r2SCAN meta-GGA predicts that Sc5Ge2Sb2 (Cmce) has a G of 45 GPa and an elastic modulus (E) of 114 GPa. r2SCAN meta-GGA predicts that YP5 (P21/m) has a G of 46 GPa and an elastic modulus (E) of 114 GPa. r2SCAN meta-GGA gives V6MnSi (Pm-3) a G of 106 GPa and an elastic modulus (E) of 264 GPa. r2SCAN+U gives PbVTeO6 (P-31c) a G of 45 GPa and an elastic modulus (E) of 117 GPa. r2SCAN+rVV10 gives CuHg2GaS4 (I-42m) a G of 20 GPa and an elastic modulus (E) of 56 GPa. r2SCAN+U+rVV10 gives AgVI3 (R-3) a G of 10 GPa and an elastic modulus (E) of 27 GPa. r2SCAN meta-GGA gives ScZr3N (Pm-3m) a G of 64 GPa and an elastic modulus (E) of 164 GPa. r2SCAN+rVV10 predicts that SrRu2Sb2 (I4/mmm) has a G of 50 GPa and an elastic modulus (E) of 127 GPa. r2SCAN+rVV10 gives KSmGeSe4 (P21) a G of 15 GPa and an elastic modulus (E) of 38 GPa. r2SCAN meta-GGA gives HfAuAl (P-6m2) a G of 74 GPa and an elastic modulus (E) of 191 GPa. r2SCAN meta-GGA gives CaAg6Si2 (P4/mmm) a G of 29 GPa and an elastic modulus (E) of 78 GPa. r2SCAN meta-GGA predicts that TaNbO4 (I41/a) has a G of 95 GPa and an elastic modulus (E) of 252 GPa. r2SCAN meta-GGA predicts that AlSb has a G of 33 GPa and an elastic modulus (E) of 82 GPa. In experiments on AlSb (F-43m), the shear modulus is 31.1 GPa (zincblende, isotropic polycrystal average) and the Young's modulus is 83 GPa (polycrystal, 298 K). r2SCAN meta-GGA gives SmZrPt6 (P4/mmm) a G of 84 GPa and an elastic modulus (E) of 222 GPa. r2SCAN meta-GGA gives Ca2PdSi (P21/m) a G of 20 GPa and an elastic modulus (E) of 52 GPa. r2SCAN meta-GGA predicts that CaTi2Rh3 (P4/mmm) has a G of 53 GPa and an elastic modulus (E) of 141 GPa.